Simulation summary

Ag4Bi3Cd4Sb (space group I4mm) by r2SCAN (remark: without LO-TO splitting) => ω_max(Γ) 123 cm⁻¹
Au2CuSn (space group Fm-3m), under 4 GPa by PBEsol (remark: without LO-TO splitting) => ω_max(Γ) 140 cm⁻¹
Al2N4SnZn (space group Pm) by PBEsol (remark: without LO-TO splitting) => ω_max(Γ) 723 cm⁻¹
C10H8N2S (space group P-1), under 3 GPa by r2SCAN+D3(BJ) (remark: without LO-TO splitting) => ω_max(Γ) 3259 cm⁻¹